DFT results

| compound | measured | theory | remark | result |
|---|---|---|---|---|
| MgS0.9375Se0.0625/ZnSe0.8125Te0.1875 on ZnSe(001) | - | HSE06 + SOC | - | electron barrier from the first layer into the second -0.453 eV; hole barrier from the first layer into the second -1.889 eV; calculated first layer's gap 4.347 eV; calculated second layer's gap 2.005 eV |
| AlGaN (93.75% Al)–AlGaN (56.25% Al) heterointerface on a (0001) GaN substrate | - | HSE06 + SOC | - | electron barrier from the first layer into the second -0.575 eV; calculated first layer's gap 4.930 eV; calculated second layer's gap 4.217 eV |
| ZnSeTe (37.5% Te)–magnesium selenide heterointerface on a (001) InP substrate | - | HSE06 + SOC | - | electron barrier from the first layer into the second 0.269 eV; hole barrier from the first layer into the second 1.416 eV; calculated first layer's gap 1.838 eV; calculated second layer's gap 3.524 eV |
| ZnSTe (43.75% Te)–HgZnSe (56.25% Hg) heterointerface on a (001) InP substrate | - | HSE06 + SOC | - | electron barrier from the first layer into the second -1.463 eV; hole barrier from the first layer into the second 0.104 eV; calculated first layer's gap 2.049 eV; calculated second layer's gap 0.690 eV |
| Zn0.75Mg0.25Se0.1875Te0.8125–In0.0625Ga0.9375P0.1875Sb0.8125 heterointerface on a (110) InAs substrate | - | HSE06 + SOC | this method failed a lab check: barrier for electrons | electron barrier from the first layer into the second -0.604 eV |
| CdSSe (50% Se)–CdSeTe (31.25% Te) heterointerface on a (001) GaSb substrate | - | HSE06 + SOC | - | electron barrier from the first layer into the second 0.071 eV; hole barrier from the first layer into the second -0.595 eV; calculated first layer's gap 1.612 eV; calculated second layer's gap 1.088 eV |
| Zn0.0625Mg0.9375Se0.5Te0.5–cadmium selenide heterointerface on a (001) GaSb substrate | - | HSE06 + SOC | - | electron barrier from the first layer into the second -1.398 eV; hole barrier from the first layer into the second -0.044 eV; calculated first layer's gap 2.830 eV; calculated second layer's gap 1.388 eV |
| In0.1875Al0.8125As0.0625Sb0.9375–AlGaSb (68.75% Al) heterointerface on a (110) In0.125Al0.875Sb substrate | - | HSE06 + SOC | - | electron barrier from the first layer into the second -0.163 eV; hole barrier from the first layer into the second -0.110 eV; calculated first layer's gap 1.486 eV; calculated second layer's gap 1.214 eV |
| indium arsenide–GaAsSb (93.75% Sb) heterointerface on a (001) InAs substrate | - | HSE06 + SOC | - | electron barrier from the first layer into the second 0.802 eV; hole barrier from the first layer into the second -0.555 eV; calculated first layer's gap 0.300 eV; calculated second layer's gap 0.548 eV |
| β-Al0.75In0.5Ga0.75O3–β-Al1.5In0.25Ga0.25O3 heterointerface on a (−201) β-Ga2O3 substrate | - | a dielectric-dependent hybrid + SOC | - | electron barrier from the first layer into the second 0.792 eV; calculated first layer's gap 4.969 eV; calculated second layer's gap 6.254 eV |
| In0.1875Al0.5Ga0.3125Sb–In0.625Ga0.375As0.8125Sb0.1875 heterointerface on a (001) InAs substrate | - | HSE06 + SOC | - | electron barrier from the first layer into the second -1.212 eV; hole barrier from the first layer into the second 0.269 eV; calculated first layer's gap 1.111 eV; calculated second layer's gap 0.168 eV |
| InP/In0.375Al0.3125Ga0.3125As on InP(110) | - | HSE06 + SOC | - | electron barrier from the first layer into the second 0.016 eV; hole barrier from the first layer into the second -0.322 eV; calculated first layer's gap 1.384 eV; calculated second layer's gap 1.079 eV |
| calcium stannate–K0.5Ag0.5SbO3 heterointerface on a (001) SrTiO3 substrate | - | a dielectric-dependent hybrid + SOC | this method failed a lab check: barrier for electrons | electron barrier from the first layer into the second -2.817 eV |
| In0.125Al0.6875Ga0.1875N–AlGaN (81.25% Al) heterointerface on a (0001) GaN substrate | - | HSE06 + SOC | - | electron barrier from the first layer into the second 0.693 eV; calculated second layer's gap 4.669 eV |
| In0.0625Al0.3125Ga0.625N–gallium nitride heterointerface on a (0001) GaN substrate | - | HSE06 + SOC | - | electron barrier from the first layer into the second -0.165 eV; calculated first layer's gap 3.471 eV; calculated second layer's gap 3.223 eV |
| Si/Si0.75Ge0.25 on Si(001) | the interface of Si with Si0.75Ge0.25: conduction band offset 20 meV (Si0.75Ge0.25's edge is the higher, film, SiGe compressively strained on unstrained Si, type II, heavily doped, uncertainty at least 60 meV, X-ray photoelectron spectroscopy); the interface of Si0.75Ge0.25 with Si: valence band offset 0.13 eV (Si0.75Ge0.25's edge is the higher) | HSE06 + SOC | - | electron barrier from the first layer into the second 0.077 eV; hole barrier from the first layer into the second -0.264 eV; calculated first layer's gap 1.123 eV; calculated second layer's gap 0.935 eV |
| lanthanum scandate–lead metastannate heterointerface on a (001) PbSnO3 substrate | - | a dielectric-dependent hybrid + SOC | this method failed a lab check: barrier for electrons | electron barrier from the first layer into the second -2.476 eV |
| magnesium selenide–Hg0.25Mg0.75S0.5625Se0.4375 heterointerface on a (001) InP substrate | - | HSE06 + SOC | - | electron barrier from the first layer into the second -0.810 eV; hole barrier from the first layer into the second -0.255 eV; calculated first layer's gap 3.524 eV; calculated second layer's gap 2.459 eV |
| AlGaN (62.5% Al)–InGaN (25% In) heterointerface on a (0001) GaN substrate | - | HSE06 + SOC | - | electron barrier from the first layer into the second -1.373 eV; calculated first layer's gap 4.310 eV; calculated second layer's gap 2.295 eV |
| NaTaO3/La0.5Bi0.5ScO3 on GdScO3(001) | - | a dielectric-dependent hybrid + SOC | this method failed a lab check: barrier for electrons | electron barrier from the first layer into the second 0.521 eV |
| Hg0.625Zn0.375Se0.0625Te0.9375–CdSTe (62.5% Te) heterointerface on a (110) CdS0.375Te0.625 substrate | - | HSE06 + SOC | - | electron barrier from the first layer into the second 0.251 eV; hole barrier from the first layer into the second 0.593 eV; calculated first layer's gap 0.362 eV; calculated second layer's gap 1.206 eV |
| AlGaN (25% Al)–AlGaN (75% Al) heterointerface on a (0001) GaN substrate | - | HSE06 + SOC | - | electron barrier from the first layer into the second 0.635 eV; calculated first layer's gap 3.683 eV; calculated second layer's gap 4.544 eV |
| magnesium sulfide–ZnMgS (43.75% Zn) heterointerface on a (110) GaAs substrate | - | HSE06 + SOC | - | electron barrier from the first layer into the second -0.345 eV; hole barrier from the first layer into the second -0.537 eV; calculated first layer's gap 4.532 eV; calculated second layer's gap 3.650 eV |
| Y0.5Bi0.5ScO3–potassium niobate heterointerface on a (001) SrTiO3 substrate | - | a dielectric-dependent hybrid + SOC | this method failed a lab check: barrier for electrons | electron barrier from the first layer into the second -2.243 eV |